Simulation summary

We ran DFT (r2SCAN) on kesterite Ag2CdSnSe4 and found that its theoretical density is 5.641 g/cm^3 and its ⟨dNN⟩ is 2.597 Å. In the lab, Ag2CdSnSe4 (orthorhombic, Cmc21) shows a density of 5.821 g/cm³ (X-ray density).
When Ti2FeIr2PdZnGa [I212121] (+2.4% uniaxial strain along [100], other dimensions held) is calculated with DFT (r2SCAN) (remark: doubtful), the strain energy is 7.184 meV per atom and the uniaxial stress (+ tensile, − compressive) is 5.893 GPa.
When trigonal RbCrTe2O8 [P-3, no. 147] is calculated with DFT (PBEsol) (remark: doubtful: the gap is so narrow that the bands may be inverted), the hole conductivity effective mass (directional harmonic mean) is 7.717 m₀.
We ran DFT (PBEsol) on MgPt4PdSb [P4/mmm] and found that its E_form is -0.5 eV per atom.